| crystal | symmetry | system | theory | result |
|---|---|---|---|---|
| YCuAlP | P4̄m2 | - | PET-MAD, harmonic, on a structure that the potential relaxed and DFT didn't | minimum optical mode frequency at Γ from a machine-learning force field (MLFF, imaginary modes negative) 10 cm⁻¹; MLIP highest zone-center phonon frequency without the non-analytical correction 407 cm⁻¹; lowest phonon frequency at cell-doubling wavevectors from a machine-learning potential (negative if imaginary) 5 cm⁻¹; most negative phonon frequency (MLIP, 0 if no imaginary modes) 0 cm⁻¹; upper limit of the phonon spectrum predicted by an ML potential 415 cm⁻¹; average phonon frequency from a machine-learning interatomic potential 202 cm⁻¹ |
| Zr₈NbPb₃C₆ | P6₃/mcm | element: Pb | a learned potential, harmonic, on a structure that the potential relaxed and DFT didn't | minimum optical mode frequency at Γ from a machine-learning force field (MLFF, imaginary modes negative) 39 cm⁻¹; MLIP highest zone-center phonon frequency without the non-analytical correction 620 cm⁻¹; lowest phonon frequency at cell-doubling wavevectors from a machine-learning potential (negative if imaginary) 25 cm⁻¹; most negative phonon frequency (MLIP, 0 if no imaginary modes) 0 cm⁻¹; upper limit of the phonon spectrum predicted by an ML potential 627 cm⁻¹; average phonon frequency from a machine-learning interatomic potential 305 cm⁻¹ |
| Sc2MoN4 | Pnma | - | PET-MAD, harmonic, on a structure that the potential relaxed and DFT didn't | minimum optical mode frequency at Γ from a machine-learning force field (MLFF, imaginary modes negative) 82 cm⁻¹; MLIP highest zone-center phonon frequency without the non-analytical correction 921 cm⁻¹; lowest phonon frequency at cell-doubling wavevectors from a machine-learning potential (negative if imaginary) 59 cm⁻¹; most negative phonon frequency (MLIP, 0 if no imaginary modes) 0 cm⁻¹; upper limit of the phonon spectrum predicted by an ML potential 928 cm⁻¹; average phonon frequency from a machine-learning interatomic potential 405 cm⁻¹ |
| HfRu₂Se₆ | Pm | - | PET-MAD, harmonic, on a structure that the potential relaxed and DFT didn't | minimum optical mode frequency at Γ from a machine-learning force field (MLFF, imaginary modes negative) 9 cm⁻¹; MLIP highest zone-center phonon frequency without the non-analytical correction 293 cm⁻¹; lowest phonon frequency at cell-doubling wavevectors from a machine-learning potential (negative if imaginary) 4 cm⁻¹; most negative phonon frequency (MLIP, 0 if no imaginary modes) 0 cm⁻¹; upper limit of the phonon spectrum predicted by an ML potential 293 cm⁻¹; average phonon frequency from a machine-learning interatomic potential 173 cm⁻¹ |
| LaO | Fm3̄m | - | PET-MAD, harmonic, on a structure that the potential relaxed and DFT didn't | minimum optical mode frequency at Γ from a machine-learning force field (MLFF, imaginary modes negative) 311 cm⁻¹; MLIP highest zone-center phonon frequency without the non-analytical correction 311 cm⁻¹; lowest phonon frequency at cell-doubling wavevectors from a machine-learning potential (negative if imaginary) 110 cm⁻¹; most negative phonon frequency (MLIP, 0 if no imaginary modes) 0 cm⁻¹; upper limit of the phonon spectrum predicted by an ML potential 325 cm⁻¹; average phonon frequency from a machine-learning interatomic potential 206 cm⁻¹ |
| CrHfO5 | C2221 | - | PET-MAD, harmonic, on a structure that the potential relaxed and DFT didn't | minimum optical mode frequency at Γ from a machine-learning force field (MLFF, imaginary modes negative) 26 cm⁻¹; MLIP highest zone-center phonon frequency without the non-analytical correction 977 cm⁻¹; lowest phonon frequency at cell-doubling wavevectors from a machine-learning potential (negative if imaginary) 19 cm⁻¹; most negative phonon frequency (MLIP, 0 if no imaginary modes) 0 cm⁻¹; upper limit of the phonon spectrum predicted by an ML potential 1058 cm⁻¹; average phonon frequency from a machine-learning interatomic potential 406 cm⁻¹ |
| BiAsS₃ | Pnma | - | PET-MAD, harmonic, on a structure that the potential relaxed and DFT didn't | minimum optical mode frequency at Γ from a machine-learning force field (MLFF, imaginary modes negative) -18 cm⁻¹; MLIP highest zone-center phonon frequency without the non-analytical correction 362 cm⁻¹; lowest phonon frequency at cell-doubling wavevectors from a machine-learning potential (negative if imaginary) 18 cm⁻¹; most negative phonon frequency (MLIP, 0 if no imaginary modes) -18 cm⁻¹; upper limit of the phonon spectrum predicted by an ML potential 369 cm⁻¹ |
| Y2SbO5 | P-1 | - | PET-MAD, harmonic, on a structure that the potential relaxed and DFT didn't | minimum optical mode frequency at Γ from a machine-learning force field (MLFF, imaginary modes negative) 52 cm⁻¹; MLIP highest zone-center phonon frequency without the non-analytical correction 786 cm⁻¹; lowest phonon frequency at cell-doubling wavevectors from a machine-learning potential (negative if imaginary) 23 cm⁻¹; most negative phonon frequency (MLIP, 0 if no imaginary modes) 0 cm⁻¹; upper limit of the phonon spectrum predicted by an ML potential 795 cm⁻¹; average phonon frequency from a machine-learning interatomic potential 331 cm⁻¹ |